Simulation summary

| crystal | functional | remark | result |
|---|---|---|---|
| surface reaction CH3O(a) → CH3(a) + O(a) on the Si termination of hexagonal MoSi2(10-11) | rev-vdW-DF2 | this method missed its lab check | reaction barrier measured from the adsorbed reactant 1.73 eV |
| decomposition of surface-bound HCHO to surface-bound HCO and hydrogen adatom on Rh(111) | optB88-vdW//rev-vdW-DF2 | the same calculation in rev-vdW-DF2 missed its lab check | reaction barrier measured from the adsorbed reactant 0.22 eV; transition-state energy relative to the gas-phase reactant -0.90 eV |